r2SCAN+rVV10 run on GaGeAsSe (P3m1) finished: monolayer thickness t (top to bottom atomic plane) = 4.69 angstrom, monolayer strain on release from the crystal = -0.3 %, bulk interlayer spacing = 7.91 angstrom, closest atomic contact between neighboring layers = 3.90 angstrom
r2SCAN+rVV10 run on SnSbTe4 (#12) finished: monolayer thickness t (top to bottom atomic plane) = 3.56 angstrom, bulk interlayer spacing = 6.02 angstrom, closest atomic contact between neighboring layers = 3.27 angstrom
r2SCAN+rVV10 run on Li(NH3)At (#4) finished: monolayer thickness t (top to bottom atomic plane) = 6.92 angstrom, bulk interlayer spacing = 7.24 angstrom, closest atomic contact between neighboring layers = 2.90 angstrom
r2SCAN+rVV10 run on Ta2NiSe4S2 (#12) finished: monolayer thickness t (top to bottom atomic plane) = 3.40 angstrom, bulk interlayer spacing = 6.08 angstrom, closest atomic contact between neighboring layers = 3.55 angstrom
r2SCAN+rVV10 run on NpHICl (#160) finished: monolayer thickness t (top to bottom atomic plane) = 3.93 angstrom, monolayer strain on release from the crystal = 0.0 %, bulk interlayer spacing = 7.10 angstrom, closest atomic contact between neighboring layers = 3.94 angstrom
r2SCAN+rVV10 run on Ge3AsP2 (#12) finished: monolayer thickness t (top to bottom atomic plane) = 4.88 angstrom, bulk interlayer spacing = 6.72 angstrom, closest atomic contact between neighboring layers = 3.47 angstrom
r2SCAN+rVV10 run on BaSrRhGe (#160) finished: monolayer thickness t (top to bottom atomic plane) = 3.95 angstrom, monolayer strain on release from the crystal = 2.0 %, bulk interlayer spacing = 8.54 angstrom, closest atomic contact between neighboring layers = 4.98 angstrom
r2SCAN+rVV10 run on CrS2 (#164) finished: monolayer thickness t (top to bottom atomic plane) = 2.76 angstrom, monolayer strain on release from the crystal = -1.8 %, bulk interlayer spacing = 5.32 angstrom, closest atomic contact between neighboring layers = 3.28 angstrom
r2SCAN+rVV10 run on HgAsP (#8) finished: monolayer thickness t (top to bottom atomic plane) = 1.52 angstrom, bulk interlayer spacing = 3.53 angstrom, closest atomic contact between neighboring layers = 3.32 angstrom
r2SCAN+rVV10 run on ordered VTe1.5Se0.5 (#6) finished: monolayer thickness t (top to bottom atomic plane) = 3.48 angstrom, bulk interlayer spacing = 6.34 angstrom, closest atomic contact between neighboring layers = 3.60 angstrom
r2SCAN+rVV10 run on Hf2NbSe6 (C2/m) finished: monolayer thickness t (top to bottom atomic plane) = 3.19 angstrom, monolayer strain on release from the crystal = 0.0 %, bulk interlayer spacing = 6.36 angstrom, closest atomic contact between neighboring layers = 3.80 angstrom
r2SCAN+rVV10 run on ZrGeTe3Se (Cmc21) finished: monolayer thickness t (top to bottom atomic plane) = 7.47 angstrom, bulk interlayer spacing = 7.93 angstrom, closest atomic contact between neighboring layers = 3.84 angstrom
r2SCAN+rVV10 run on PtAsSe4 (#12) finished: monolayer thickness t (top to bottom atomic plane) = 2.98 angstrom, bulk interlayer spacing = 5.77 angstrom, closest atomic contact between neighboring layers = 3.47 angstrom
r2SCAN+rVV10 run on RbInGe2Br8 (#2) finished: monolayer thickness t (top to bottom atomic plane) = 5.88 angstrom, bulk interlayer spacing = 6.69 angstrom, closest atomic contact between neighboring layers = 3.46 angstrom
r2SCAN+rVV10 run on BaSrAu (#156) finished: monolayer thickness t (top to bottom atomic plane) = 3.33 angstrom, monolayer strain on release from the crystal = 1.1 %, bulk interlayer spacing = 7.37 angstrom, closest atomic contact between neighboring layers = 4.70 angstrom
r2SCAN+rVV10 run on C8H4CaO4 (#14) finished: monolayer thickness t (top to bottom atomic plane) = 12.69 angstrom, monolayer strain on release from the crystal = 0.0 %, bulk interlayer spacing = 12.65 angstrom, closest atomic contact between neighboring layers = 2.45 angstrom
r2SCAN+rVV10 run on Ca2P2Se6 (R-3) finished: monolayer thickness t (top to bottom atomic plane) = 3.51 angstrom, monolayer strain on release from the crystal = -0.2 %, bulk interlayer spacing = 6.72 angstrom, closest atomic contact between neighboring layers = 3.84 angstrom
r2SCAN+rVV10 run on Se2O2F2 (#5) finished: monolayer thickness t (top to bottom atomic plane) = 4.13 angstrom, bulk interlayer spacing = 5.61 angstrom, closest atomic contact between neighboring layers = 2.93 angstrom
r2SCAN+rVV10 run on Sr3CaI8 (R-3m) finished: monolayer thickness t (top to bottom atomic plane) = 3.68 angstrom, monolayer strain on release from the crystal = -0.3 %, bulk interlayer spacing = 6.97 angstrom, closest atomic contact between neighboring layers = 4.27 angstrom
r2SCAN+rVV10 run on UH12C8O6 (#2) finished: monolayer thickness t (top to bottom atomic plane) = 3.46 angstrom, bulk interlayer spacing = 4.01 angstrom, closest atomic contact between neighboring layers = 2.29 angstrom
r2SCAN+rVV10 run on Bi2TeS2 (R-3m) finished: monolayer thickness t (top to bottom atomic plane) = 7.05 angstrom, monolayer strain on release from the crystal = -0.5 %, bulk interlayer spacing = 9.67 angstrom, closest atomic contact between neighboring layers = 3.59 angstrom
r2SCAN+rVV10 run on InSeF (#12) finished: monolayer thickness t (top to bottom atomic plane) = 3.52 angstrom, bulk interlayer spacing = 5.53 angstrom, closest atomic contact between neighboring layers = 3.54 angstrom
r2SCAN+rVV10 run on MnS5F (#1) finished: monolayer thickness t (top to bottom atomic plane) = 5.30 angstrom, bulk interlayer spacing = 7.65 angstrom, closest atomic contact between neighboring layers = 3.55 angstrom
r2SCAN+rVV10 run on FeNbTe3 (#11) finished: monolayer thickness t (top to bottom atomic plane) = 4.58 angstrom, bulk interlayer spacing = 6.93 angstrom, closest atomic contact between neighboring layers = 3.79 angstrom